Simulation summary

1. SrHfP2 (R3m): r2SCAN meta-GGA Sr 4d partial density of states at the Fermi level per eV per Sr atom 0.082, Hf 5d partial density of states at the Fermi level per eV per Hf atom 0.12, P 3p partial density of states at the Fermi level per eV per P atom 0.11
2. Sc$_3$P$_2$Se (I4/mmm): r2SCAN meta-GGA Sc 3d partial density of states at the Fermi level per eV per Sc atom 0.45, P 3p partial density of states at the Fermi level per eV per P atom 0.063, Se 4p partial density of states at the Fermi level per eV per Se atom 0.054
3. Ba$_2$InSn$_6$ (P$\bar{3}$m1): r2SCAN meta-GGA Ba 5d partial density of states at the Fermi level per eV per Ba atom 0.33, In 5s partial density of states at the Fermi level per eV per In atom 0.13, In 5p partial density of states at the Fermi level per eV per In atom 0.25, Sn 5s partial density of states at the Fermi level per eV per Sn atom 0.050, Sn 5p partial density of states at the Fermi level per eV per Sn atom 0.36
4. NbNiRu (Amm2): r2SCAN meta-GGA Nb 4d partial density of states at the Fermi level per eV per Nb atom 0.70, Ni 3d partial density of states at the Fermi level per eV per Ni atom 0.74, Ru 4d partial density of states at the Fermi level per eV per Ru atom 0.65
5. ZrIr$_2$Pd (P4/mmm): r2SCAN meta-GGA Zr 4d partial density of states at the Fermi level per eV per Zr atom 0.20, Ir 5d partial density of states at the Fermi level per eV per Ir atom 0.80, Pd 4d partial density of states at the Fermi level per eV per Pd atom 0.35
6. Ba$_2$TiAs$_3$ (Cmcm): r²SCAN+rVV10 Ba 5d partial density of states at the Fermi level per eV per Ba atom 0.11, Ti 3d partial density of states at the Fermi level per eV per Ti atom 1.01, As 4s partial density of states at the Fermi level per eV per As atom 0.006, As 4p partial density of states at the Fermi level per eV per As atom 0.12
7. Ti$_4$Fe$_3$Co$_2$ (P$\bar{3}$m1): r2SCAN meta-GGA Ti 3d partial density of states at the Fermi level per eV per Ti atom 0.46, Fe 3d partial density of states at the Fermi level per eV per Fe atom 0.21, Co 3d partial density of states at the Fermi level per eV per Co atom 0.17
8. La3Fe2Si2N3 (I4/mmm): r2SCAN meta-GGA La 5d partial density of states at the Fermi level per eV per La atom 0.24, La 4f partial density of states at the Fermi level per eV per La atom 0.037, Fe 3d partial density of states at the Fermi level per eV per Fe atom 0.46, Si 3p partial density of states at the Fermi level per eV per Si atom 0.20, N 2p partial density of states at the Fermi level per eV per N atom 0.052
9. Nb$_{10}$Ge$_6$B (P$\bar{3}$1m): r2SCAN meta-GGA Nb 4d partial density of states at the Fermi level per eV per Nb atom 0.60, Ge 4s partial density of states at the Fermi level per eV per Ge atom 0.007, Ge 4p partial density of states at the Fermi level per eV per Ge atom 0.085, B 2p partial density of states at the Fermi level per eV per B atom 0.050
10. ScNi$_2$IrB (P4/mmm): r2SCAN meta-GGA Sc 3d partial density of states at the Fermi level per eV per Sc atom 0.20, Ni 3d partial density of states at the Fermi level per eV per Ni atom 0.46, Ir 5d partial density of states at the Fermi level per eV per Ir atom 0.32, B 2p partial density of states at the Fermi level per eV per B atom 0.25
11. Ti$_6$VZn$_5$ (Cmmm): r2SCAN meta-GGA Ti 3d partial density of states at the Fermi level per eV per Ti atom 0.71, V 3d partial density of states at the Fermi level per eV per V atom 0.69, Zn 3d partial density of states at the Fermi level per eV per Zn atom 0.013
12. Pt$_2$Cu$_3$Zn$_3$ (Pmmm): r2SCAN meta-GGA Pt 5d partial density of states at the Fermi level per eV per Pt atom 0.25, Cu 3d partial density of states at the Fermi level per eV per Cu atom 0.11, Zn 3d partial density of states at the Fermi level per eV per Zn atom 0.010